First-principles data

Within optPBE-vdW, gallium arsenate(110) surface in C222<sub>1</sub> (slab thickness = 10.0 Å) is found to have an ionisation energy of 8.2 eV. Within vdW-DF2, a two-dimensional crystal of indium monotelluride in R-3m (number of layers: 2) is found to have an ionisation energy of 5.5 eV.